Computed values

rev-vdW-DF2 predicts that the band of the Si-H stretch of SiH bonded to three Si (3 modes per cell) at the reacting site after the step BH3(g) → BH2* + H* (at two bonded surface atoms (bare Si and bare Si)) on otherwise H-covered Si(110) (1.3 nm² cell) (remark: the product may have lower forms) has an average length of the stretching bonds of 1.505 Å.
PBEsol gives the band of the N-H stretch of NH bonded to Hf and Si (one mode per cell) at the reacting site after the step N-H* + HfCl4 → N-HfCl3* + HCl on (101)-oriented alpha-cristobalite SiO2 with 4.9 surface NH2 sites per nm² (cell area 1.6 nm²) (remark: one of several forms of this termination; the product may have lower forms) an average length of the stretching bonds of 1.035 Å.
rev-vdW-DF2 gives the band of the antisymmetric N-H stretch of weakly hydrogen-bonded NH2 bonded to Si (2 modes per cell) at the reacting site after the step N-H* + Si(nPr)Cl3 → N-Si(nPr)Cl2* + HCl on β-Si3N4(0001) with surface densities of 6.0 nm⁻² for NH2 and 6.0 nm⁻² for NH (cell area 1.5 nm²) (remark: the product may have lower forms) an average length of the stretching bonds of 1.020 Å.
rev-vdW-DF2 predicts that the band of the symmetric N-C stretch of CH3 bonded to N (mixed with the rock of CH3 bonded to N; 3 modes per cell) at the reacting site after the step O-H* + Hf(NMe2)4 → O-Hf(NMe2)3* + HNMe2 on Ge(100)-2×1 saturated with one OH and one H per dimer (OH groups aligned on one side of the row) (cell area 1.3 nm²) (remark: the product may have lower forms) has an average length of the stretching bonds of 1.457 Å.
r2SCAN+rVV10 gives the band of the antisymmetric C-H stretch of CH3 bonded to Si (the lower in wavenumber of 2 such; 2 modes per cell) at the reacting site after the step SiMe3(NMe2) → SiMe3* + NMe2* on bare AlN(10-10) (cell area 0.9 nm²) (remark: the product may have lower forms) an average length of the stretching bonds of 1.094 Å and a longitudinal interatomic force constant (Cartesian IFC) of the bond of 30.0 eV/Å².